Computed values

DFT (r2SCAN) gives the 18 O atoms (those within 4 Å of the defect) at an O vacancy with one H 2.5 Å away (charge -1; as H on metal; the missing O was bonded to 2 Ga and 2 Zn; the metals nearest to the vacant site are Zn at 1.6 Å, Ga at 2.1 Å, Ga at 2.2 Å, Zn at 2.4 Å and Ga at 3.6 Å) in amorphous Ga-Zn oxide (Ga:Zn = 2:1) (remark: not checked against measurements; a learned potential made the glass; metals trap two of the electrons; without the cell's charged background, about 0.2 eV higher per unit of positive charge) an average initial-state O 1s core-level binding energy shift relative to the same atoms in the defect-free structure of -0.10 eV.

PBEsol on HSE06 geometries gives the model's 7 O atoms bonded to two Al and one Zn in the amorphous Al2O3 in a stack of amorphous Al2O3 on amorphous InGaZn4O7 (remark: atoms' shifts narrowly missed their lab check; one small model of the interface) a mean initial-state O 1s BE shift vs. the mean line inside the a-Al₂O₃ of 0.26 eV, a minimum O 1s binding-energy shift in the initial-state approximation, referenced to the mean line inside the amorphous Al₂O₃ layer of -0.20 eV and a max. initial-state O 1s BE shift (vs. mean BE inside the a-Al₂O₃) of 0.68 eV.

DFT (r2SCAN) gives the 11 non-hydroxyl O atoms (those within 4 Å of the defect) at interstitial H (charge -1; as a hydroxyl; nearest metals Zn at 2.4 Å, Zn at 2.4 Å, Zn at 2.5 Å, Zn at 2.6 Å and Zn at 2.6 Å) in amorphous InZnO_x (In/Zn = 1/5) (remark: not checked against measurements; a learned potential made the glass; it may ionize in a larger cell; metals trap two of the electrons, and in HSE06 such forms are almost never as stable as charge +1; includes a lasting rearrangement of the glass; without the cell's charged background, about 0.2 eV higher per unit of positive charge) an average initial-state O 1s core-level binding energy shift relative to the same atoms in the defect-free structure of 0.04 eV.

DFT (r2SCAN) predicts that the 13 O atoms (those within 4 Å of the defect) at an O vacancy (charge 0; the missing O was bonded to 2 In and 2 Zn; nearest metals Zn at 1.5 Å, In at 1.9 Å, In at 2.0 Å, Zn at 2.9 Å and Zn at 3.5 Å) in amorphous In-Ga-Zn-O (In:Ga:Zn = 5:1:3) (remark: not checked against measurements; a learned potential made the glass; the structure isn't a minimum in HSE06) has an average initial-state O 1s core-level binding energy shift relative to the same atoms in the defect-free structure of -0.02 eV.

DFT (r2SCAN) gives the 13 O atoms (those within 4 Å of the defect) at an O vacancy holding one H (charge +1; as H on metal; the missing O was bonded to 2 In and 1 Ga; nearest metals In at 1.9 Å, In at 2.1 Å, Ga at 2.7 Å, Ga at 3.1 Å and Ga at 3.4 Å) in amorphous In-Ga-Zn-O (In:Ga:Zn = 3:2:1) (remark: not checked against measurements; a learned potential made the glass; without the cell's charged background, about 0.2 eV higher per unit of positive charge) an average initial-state O 1s core-level binding energy shift relative to the same atoms in the defect-free structure of -0.01 eV.

DFT (r2SCAN) predicts that the 10 non-hydroxyl O atoms (those within 4 Å of the defect) at interstitial H (charge -1; as a hydroxyl; nearest metals Zn at 2.4 Å, Zn at 2.6 Å, Zn at 2.6 Å, Zn at 2.6 Å and Zn at 2.7 Å) in amorphous GaZnO_x (Ga/Zn = 1/2) (remark: not checked against measurements; a learned potential made the glass; metals trap two of the electrons, and in HSE06 such forms are almost never as stable as charge +1; includes a lasting rearrangement of the glass; without the cell's charged background, about 0.2 eV higher per unit of positive charge) has an average initial-state O 1s core-level binding energy shift relative to the same atoms in the defect-free structure of -0.01 eV.

DFT (r2SCAN) predicts that the 12 non-hydroxyl O atoms (those within 4 Å of the defect) at interstitial H (charge -1; as a hydroxyl; nearest metals Zn at 2.4 Å, In at 2.5 Å, Zn at 2.7 Å, In at 2.8 Å and In at 3.0 Å) in amorphous In-Ga-Zn oxide (In:Ga:Zn = 4:1:1) (remark: not checked against measurements; a learned potential made the glass; it may ionize in a larger cell; metals trap two of the electrons, and in HSE06 such forms are almost never as stable as charge +1; without the cell's charged background, about 0.2 eV higher per unit of positive charge) has an average initial-state O 1s core-level binding energy shift relative to the same atoms in the defect-free structure of -0.04 eV.

DFT (r2SCAN) gives the 11 O atoms (those within 4 Å of the defect) at interstitial H (charge -1; as H on metal; nearest metals Ga at 1.6 Å, In at 2.1 Å, Ga at 2.8 Å, Ga at 2.8 Å and Ga at 2.8 Å) in amorphous InGaO_x (In/Ga = 1/2) (remark: not checked against measurements; a learned potential made the glass; usually not the lowest form at this charge; without the cell's charged background, about 0.2 eV higher per unit of positive charge) an average initial-state O 1s core-level binding energy shift relative to the same atoms in the defect-free structure of -0.14 eV.

DFT (r2SCAN) gives the 12 O atoms (those within 4 Å of the defect) at an O vacancy (charge 0; the missing O was bonded to 3 Ga; nearest metals Ga at 1.2 Å, Ga at 1.7 Å, Ga at 3.0 Å, Zn at 3.1 Å and Ga at 3.5 Å) in amorphous In-Ga-Zn-O (In:Ga:Zn = 1:4:1) (remark: not checked against measurements; a learned potential made the glass) an average initial-state O 1s core-level binding energy shift relative to the same atoms in the defect-free structure of -0.02 eV.

DFT (r2SCAN) gives the 20 O atoms (those within 4 Å of the defect) at an O vacancy with one H 3.9 Å away (charge -1; as H on metal; the missing O was bonded to 2 In and 1 Zn; the metals nearest to the vacant site are Ga at 1.1 Å, Zn at 1.8 Å, Zn at 2.0 Å, In at 3.3 Å and Zn at 3.4 Å) in amorphous In-Ga-Zn-O (In:Ga:Zn = 3:1:1) (remark: not checked against measurements; a learned potential made the glass; it may ionize in a larger cell; metals trap two of the electrons, and in HSE06 such forms are almost never as stable as charge +1; without the cell's charged background, about 0.2 eV higher per unit of positive charge) an average initial-state O 1s core-level binding energy shift relative to the same atoms in the defect-free structure of -0.09 eV.

DFT (r2SCAN) gives the 11 O atoms (those within 4 Å of the defect) at an O vacancy (charge 0; the missing O was bonded to 2 In and 1 Zn; nearest metals In at 1.7 Å, In at 1.9 Å, Zn at 2.0 Å, Zn at 2.9 Å and Ga at 3.6 Å) in amorphous In-Ga-Zn oxide (In:Ga:Zn = 2:1:2) (remark: not checked against measurements; a learned potential made the glass) an average initial-state O 1s core-level binding energy shift relative to the same atoms in the defect-free structure of 0.07 eV.

DFT (r2SCAN) predicts that the 11 O atoms (those within 4 Å of the defect) at an O vacancy (charge +2; the missing O was bonded to 2 In and 2 Zn; nearest metals In at 2.4 Å, In at 2.5 Å, Zn at 2.5 Å, Zn at 2.9 Å and Zn at 2.9 Å) in amorphous InZnO_x (In/Zn = 1/3) (remark: not checked against measurements; a learned potential made the glass; without the cell's charged background, about 0.2 eV higher per unit of positive charge) has an average initial-state O 1s core-level binding energy shift relative to the same atoms in the defect-free structure of 0.15 eV.

DFT (r2SCAN) predicts that the 108 O atoms in amorphous InGaO_x (In/Ga = 1/1) (defect-free, quenched sample 7) (remark: not checked against measurements; a learned potential made the glass) has a mean initial-state ΔEB(O 1s) for the 29 sites with 1 In + 2 Ga coordination (zero at the mean of all O sites) of 0.06 eV.

DFT (r2SCAN) predicts that the 11 O atoms (those within 4 Å of the defect) at an O vacancy (charge +2; the missing O was bonded to 3 In and 1 Ga; nearest metals In at 2.4 Å, In at 2.4 Å, In at 2.5 Å, Ga at 2.6 Å and Ga at 2.6 Å) in amorphous In-Ga-Zn-O (In:Ga:Zn = 2:3:1) (remark: not checked against measurements; a learned potential made the glass; includes a lasting rearrangement of the glass; without the cell's charged background, about 0.2 eV higher per unit of positive charge) has an average initial-state O 1s core-level binding energy shift relative to the same atoms in the defect-free structure of 0.18 eV.

DFT (r2SCAN) predicts that the 15 O atoms (those within 4 Å of the defect) at an O vacancy holding one H (charge -1; as H on metal; the missing O was bonded to 2 In and 2 Zn; nearest metals Zn at 1.7 Å, In at 1.8 Å, Zn at 2.0 Å, In at 2.4 Å and In at 3.5 Å) in amorphous In-Ga-Zn oxide (In:Ga:Zn = 2:1:3) (remark: not checked against measurements; a learned potential made the glass; it may ionize in a larger cell; metals trap two of the electrons, and in HSE06 such forms are almost never as stable as charge +1; without the cell's charged background, about 0.2 eV higher per unit of positive charge) has an average initial-state O 1s core-level binding energy shift relative to the same atoms in the defect-free structure of -0.10 eV.

DFT (r2SCAN) predicts that the 12 O atoms (those within 4 Å of the defect) at an O vacancy (charge 0; the missing O was bonded to 4 Zn; nearest metals Zn at 1.6 Å, Zn at 1.7 Å, Zn at 1.8 Å, Zn at 2.4 Å and Zn at 3.4 Å) in amorphous In-Zn oxide (In:Zn = 1:2) (remark: not checked against measurements; a learned potential made the glass) has an average initial-state O 1s core-level binding energy shift relative to the same atoms in the defect-free structure of -0.05 eV.

DFT (r2SCAN) predicts that the 11 O atoms (those within 4 Å of the defect) at an O vacancy (charge +2; the missing O was bonded to 2 In and 2 Zn; nearest metals Zn at 2.1 Å, In at 2.2 Å, In at 2.3 Å, Zn at 2.5 Å and Ga at 2.7 Å) in amorphous InGaZnO4 (cooled at 3 K/ps) (remark: not checked against measurements; a learned potential made the glass; includes a lasting rearrangement of the glass; without the cell's charged background, about 0.2 eV higher per unit of positive charge) has an average initial-state O 1s core-level binding energy shift relative to the same atoms in the defect-free structure of 0.18 eV.

DFT (r2SCAN) gives the 10 non-hydroxyl O atoms (those within 4 Å of the defect) at interstitial H (charge +1; as a hydroxyl; nearest metals Zn at 2.5 Å, Zn at 2.5 Å, In at 2.6 Å, In at 2.7 Å and In at 2.8 Å) in amorphous In-Ga-Zn-O (In:Ga:Zn = 1:3:2) (remark: not checked against measurements; a learned potential made the glass; without the cell's charged background, about 0.2 eV higher per unit of positive charge) an average initial-state O 1s core-level binding energy shift relative to the same atoms in the defect-free structure of 0.17 eV.

DFT (r2SCAN) gives the 11 O atoms (those within 4 Å of the defect) at an O vacancy (charge +2; the missing O was bonded to 3 In and 1 Ga; nearest metals In at 2.2 Å, In at 2.3 Å, Ga at 2.4 Å, In at 2.5 Å and In at 3.3 Å) in amorphous In-Ga-Zn-O (In:Ga:Zn = 2:1:1) (remark: not checked against measurements; a learned potential made the glass; without the cell's charged background, about 0.2 eV higher per unit of positive charge) an average initial-state O 1s core-level binding energy shift relative to the same atoms in the defect-free structure of 0.37 eV.

DFT (r2SCAN) predicts that the 14 O atoms (those within 4 Å of the defect) at an O vacancy holding one H (charge +1; as H on metal; the missing O was bonded to 3 Ga; nearest metals Ga at 2.0 Å, Ga at 2.0 Å, Ga at 2.2 Å, Ga at 3.1 Å and Ga at 3.3 Å) in amorphous Ga₂O₃ (a-Ga₂O₃) (remark: not checked against measurements; a learned potential made the glass; without the cell's charged background, about 0.2 eV higher per unit of positive charge) has an average initial-state O 1s core-level binding energy shift relative to the same atoms in the defect-free structure of 0.30 eV.

DFT (r2SCAN) predicts that the 13 O atoms (those within 4 Å of the defect) at an O vacancy (charge +2; the missing O was bonded to 2 In and 1 Zn; nearest metals Zn at 2.2 Å, In at 2.3 Å, In at 2.9 Å, Ga at 3.0 Å and In at 3.6 Å) in amorphous In-Ga-Zn-O (In:Ga:Zn = 10:1:1) (remark: not checked against measurements; a learned potential made the glass; without the cell's charged background, about 0.2 eV higher per unit of positive charge) has an average initial-state O 1s core-level binding energy shift relative to the same atoms in the defect-free structure of 0.13 eV.

DFT (r2SCAN) predicts that the 12 O atoms (those within 4 Å of the defect) at an O vacancy holding one H (charge -1; as H on metal; the missing O was bonded to 2 In and 2 Zn; nearest metals Zn at 2.0 Å, In at 2.0 Å, Zn at 2.2 Å, In at 2.4 Å and Zn at 3.1 Å) in amorphous In-Ga-Zn oxide (In:Ga:Zn = 5:1:6) (remark: not checked against measurements; a learned potential made the glass; it may ionize in a larger cell; metals trap two of the electrons, and in HSE06 such forms are almost never as stable as charge +1; without the cell's charged background, about 0.2 eV higher per unit of positive charge) has an average initial-state O 1s core-level binding energy shift relative to the same atoms in the defect-free structure of -0.04 eV.

DFT (r2SCAN) predicts that the 13 O atoms (those within 4 Å of the defect) at an O vacancy holding one H (charge -1; as H on metal; the missing O was bonded to 4 In; nearest metals In at 1.9 Å, In at 2.2 Å, In at 2.4 Å, In at 2.4 Å and In at 3.4 Å) in amorphous In₂O₃ (a-In₂O₃) (remark: not checked against measurements; a learned potential made the glass; it may ionize in a larger cell; metals trap two of the electrons, and in HSE06 such forms are almost never as stable as charge +1; includes a lasting rearrangement of the glass; without the cell's charged background, about 0.2 eV higher per unit of positive charge) has an average initial-state O 1s core-level binding energy shift relative to the same atoms in the defect-free structure of 0.03 eV.

DFT (r2SCAN) gives the 14 O atoms (those within 4 Å of the defect) at an O vacancy holding two H (charge 0; as two H on metals; the missing O was bonded to 2 In and 2 Zn; nearest metals In at 2.0 Å, Zn at 2.1 Å, Zn at 2.2 Å, In at 2.9 Å and Ga at 3.1 Å) in amorphous In-Ga-Zn-O (In:Ga:Zn = 1:1:4) (remark: not checked against measurements; a learned potential made the glass) an average initial-state O 1s core-level binding energy shift relative to the same atoms in the defect-free structure of 0.11 eV.